First-principles data

According to transition-state theory on optB88-vdW//r2SCAN+rVV10, bis(ethylcyclopentadienyl)ruthenium adsorbed on a full inhibitor layer of pivalic acid (bound by tBuCOOH + OH* → C5H9O2* + H2O; 0.7 per nm²) on methylated amorphous SiO2 with 2.8 Si-CH3/nm² and 1.4 OH/nm² (model of SiOCH) (1.45 nm² cell) (remark: not checked against measurements; one patch of a glass that a learned potential made; the slab may have a lower form; with estimated vibrations) has an Arrhenius Ea for molecular desorption at 250 °C of 0.88 eV, a log10 k_des (k_des in s⁻¹) for desorption of the intact molecule at 150 °C of 7.7, a log10 k_des (k_des in s⁻¹) for desorption of the intact molecule at 250 °C of 9.8 and a log10 k_des (k_des in s⁻¹) for desorption of the intact molecule at 350 °C of 11.1.